DFT results

Formula, System, Theory, Remark, Result
metal-ferroelectric-metal stack of (001)-oriented P4mm PbTiO3 and V(001) electrodes at zero bias, "17 cation planes thick, ending in PbO, bcc V strained to fit the film, abrupt single-domain model, planes counted from the interface that the polarization points away from", r2SCAN+rVV10, not checked against measurements; the electrode is strained by up to 7.9%, out-of-plane polar cation–anion displacement in cation layer 1 0.49 Å; out-of-plane polar cation–anion displacement in cation layer 2 0.36 Å; out-of-plane polar cation–anion displacement in cation layer 3 0.52 Å; out-of-plane polar cation–anion displacement in cation layer 4 0.36 Å; out-of-plane polar cation–anion displacement in cation layer 5 0.51 Å; out-of-plane polar cation–anion displacement in cation layer 6 0.36 Å
metal-ferroelectric-metal stack of (001)-oriented P4mm KNbO3 and Ir(001) electrodes at zero bias, "17 cation planes thick, ending in NbO2, fcc Ir strained to fit the film, abrupt single-domain model, planes counted from the interface that the polarization points away from", r2SCAN+rVV10, not checked against measurements, out-of-plane polar cation–anion displacement in cation layer 1 -0.01 Å; out-of-plane polar cation–anion displacement in cation layer 2 0.11 Å; out-of-plane polar cation–anion displacement in cation layer 3 0.10 Å; out-of-plane polar cation–anion displacement in cation layer 4 0.07 Å; out-of-plane polar cation–anion displacement in cation layer 5 0.11 Å; out-of-plane polar cation–anion displacement in cation layer 6 0.06 Å
wurtzite Al0.67Sc0.33N(0001) film sandwiched between two Mo(110) electrodes under short-circuit boundary conditions, "8 cation planes thick, ordered alloy with zigzag chains of the rarer cation, bcc Mo strained to fit the film, abrupt single-domain model, with 2/3 N added for each outermost cation at its top interface, polarized away from the top interface, planes counted from the interface that the polarization points away from", r2SCAN+rVV10, not checked against measurements; an electrode reconstructed, out-of-plane polar cation–anion displacement in cation layer 1 0.47 Å; out-of-plane polar cation–anion displacement in cation layer 2 0.49 Å; out-of-plane polar cation–anion displacement in cation layer 3 0.49 Å; out-of-plane polar cation–anion displacement in cation layer 4 0.49 Å; out-of-plane polar cation–anion displacement in cation layer 5 0.49 Å; out-of-plane polar cation–anion displacement in cation layer 6 0.49 Å
a shorted capacitor of tetragonal (P4mm) PbZr0.5Ti0.5O3 (001) between SrO-ended SrNbO3(001) electrodes, "17 cation planes thick, ending in (Zr,Ti)O2, ordered alloy, cubic perovskite SrNbO3 strained to fit the film, abrupt single-domain model, planes counted from the interface that the polarization points away from", r2SCAN+rVV10, not checked against measurements, out-of-plane polar cation–anion displacement in cation layer 1 0.37 Å; out-of-plane polar cation–anion displacement in cation layer 2 0.43 Å; out-of-plane polar cation–anion displacement in cation layer 3 0.33 Å; out-of-plane polar cation–anion displacement in cation layer 4 0.44 Å; out-of-plane polar cation–anion displacement in cation layer 5 0.33 Å; out-of-plane polar cation–anion displacement in cation layer 6 0.44 Å
slab of hexagonal wurtzite GaN(0001) in contact on both sides with the Zr-terminated surface of short-circuited ZrB2(0001) electrodes, "abrupt single-domain model, 8 cation planes across the film, AlB2-type ZrB2 lattice-matched to the film by strain, polarization pointing toward higher plane numbers", r2SCAN+rVV10, not checked against measurements, out-of-plane polar cation–anion displacement in cation layer 1 0.76 Å; out-of-plane polar cation–anion displacement in cation layer 2 0.67 Å; out-of-plane polar cation–anion displacement in cation layer 3 0.66 Å; out-of-plane polar cation–anion displacement in cation layer 4 0.66 Å; out-of-plane polar cation–anion displacement in cation layer 5 0.66 Å; out-of-plane polar cation–anion displacement in cation layer 6 0.66 Å
wurtzite AlN(0001) film sandwiched between Al-terminated CoAl(001) electrodes under short-circuit conditions, "abrupt single-domain model, 8 cation planes across the film, CsCl-type CoAl lattice-matched to the film by strain, polarization pointing toward higher plane numbers", r2SCAN+rVV10, not checked against measurements, out-of-plane polar cation–anion displacement in cation layer 1 0.62 Å; out-of-plane polar cation–anion displacement in cation layer 2 0.60 Å; out-of-plane polar cation–anion displacement in cation layer 3 0.60 Å; out-of-plane polar cation–anion displacement in cation layer 4 0.60 Å; out-of-plane polar cation–anion displacement in cation layer 5 0.60 Å; out-of-plane polar cation–anion displacement in cation layer 6 0.60 Å
a shorted capacitor of polar (Pca21) Hf0.5Zr0.5O2 (111) between Ru(0001) electrodes, "6 cation planes thick, ordered alloy, hcp Ru strained to fit the film, abrupt single-domain model, polarization counted from cubic fluorite, with La in place of all the outermost cations and 1/2 O removed for each outermost cation at its top interface, polarized toward the top interface, planes counted from the interface that the polarization points away from", r2SCAN+rVV10, not checked against measurements, out-of-plane polar cation–anion displacement in cation layer 1 0.16 Å; out-of-plane polar cation–anion displacement in cation layer 2 0.19 Å; out-of-plane polar cation–anion displacement in cation layer 3 0.18 Å; out-of-plane polar cation–anion displacement in cation layer 4 0.17 Å; out-of-plane polar cation–anion displacement in cation layer 5 0.19 Å
wurtzite-structured GaN(0001) thin film with cobalt (0001) top and bottom electrodes shorted together, "8 cation planes thick, hcp Co strained to fit the film, abrupt single-domain model, planes counted from the interface that the polarization points away from", r2SCAN+rVV10, not checked against measurements; an electrode reconstructed, out-of-plane polar cation–anion displacement in cation layer 1 0.66 Å; out-of-plane polar cation–anion displacement in cation layer 2 0.64 Å; out-of-plane polar cation–anion displacement in cation layer 3 0.64 Å; out-of-plane polar cation–anion displacement in cation layer 4 0.65 Å; out-of-plane polar cation–anion displacement in cation layer 5 0.65 Å; out-of-plane polar cation–anion displacement in cation layer 6 0.65 Å